Simulation summary

* MgAl2SnO6 (P-3m1), at 3 GPa: r2SCAN+D3(BJ) onset of strong absorption (10 per μm) 5.533 eV, reflectance at 589 nm 8.917 %, refractive index at 589 nm 1.844, extinction coefficient at 589 nm 0.099, refractive index at 193 nm 1.997, extinction coefficient at 193 nm 0.302
* AgGaOS (P1), P1 site ordering, fraction of unlike pairs = 60%: B1WC (remark: doubtful: a label or description may not fit the structure that was computed) onset of strong absorption (10 per μm) 3.529 eV, reflectance at 589 nm 18.11 %, refractive index at 589 nm 2.481, extinction coefficient at 589 nm 0.014, refractive index at 193 nm 2.355, extinction coefficient at 193 nm 1.140
* As₂In₂ORb₂ (C2/m): TASK onset of strong absorption (10 per μm) 2.870 eV, reflectance at 589 nm 20.66 %, refractive index at 589 nm 2.666, extinction coefficient at 589 nm 0.035, refractive index at 193 nm 1.627, extinction coefficient at 193 nm 2.059
* thortveitite-type As₂Mg₂O₇, uniaxial strain ε = -1% along [010]: PBEsol0 onset of strong absorption (10 per μm) 7.130 eV, reflectance at 589 nm 6.283 %, refractive index at 589 nm 1.669, extinction coefficient at 589 nm 0.000, refractive index at 193 nm 1.908, extinction coefficient at 193 nm 0.050
* CdN₃VZn (Cm): hybrid DFT (HSE06) onset of strong absorption (10 per μm) 3.052 eV, reflectance at 589 nm 24.39 %, refractive index at 589 nm 2.952, extinction coefficient at 589 nm 0.000, refractive index at 193 nm 2.132, extinction coefficient at 193 nm 1.873
* Cs₂F₆Mn (P-3m1): hybrid DFT (HSE06) onset of strong absorption (10 per μm) 6.623 eV, reflectance at 589 nm 5.088 %, refractive index at 589 nm 1.583, extinction coefficient at 589 nm 0.000, refractive index at 193 nm 2.072, extinction coefficient at 193 nm 0.024
* N₃PZn₂ (Cmce): DFT (PBEsol) onset of strong absorption (10 per μm) 3.390 eV, reflectance at 589 nm 22.16 %, refractive index at 589 nm 2.778, extinction coefficient at 589 nm 0.042, refractive index at 193 nm 2.756, extinction coefficient at 193 nm 1.465
* Al₃GaO₄ (C2), +2% biaxial strain in (001), no Poisson relaxation: DFT (r2SCAN) onset of strong absorption (10 per μm) 3.068 eV, reflectance at 589 nm 13.58 %, refractive index at 589 nm 2.167, extinction coefficient at 589 nm 0.000, refractive index at 193 nm 1.919, extinction coefficient at 193 nm 0.725